Calculated properties

Calculations on IrF6 adsorbed on Ir(111) precovered with 4.8 C2H5 per nm² (1.03 nm² cell) with rev-vdW-DF2 yield a shortest interfacial F–Ir bond, adsorbate F to surface Ir of 2.17 Å and a longest Ir-F bond length in the adsorbate of 2.03 Å.